formula	system	theory	²⁷Al quadrupolar coupling constant [MHz]	ηQ	site spin magnetisation (Voronoi-cell integration) [electrons]	site-projected net spin of s character (PAW sphere) [electrons]	atomic p spin population ρp (PAW sphere) [electrons]	d contribution to the site's PAW-sphere spin magnetisation [electrons]
AlN	Au_Al, charge +1, spin 3/2, about C3v symmetry, nucleus: Al with 4 N at 1.88 to 1.89 Å, 3.14 Å from the atom with the most spin, mean of 3 alike	HSE06	3.57	0.09	0.004	-0.001	-0.001	0.003